With WC, we obtain for PdAg3Au3In5 (space group P3m1) (remark: doubtful: it includes the strain energy of another functional's geometry) a formation energy per atom of -0.04 eV atom⁻¹.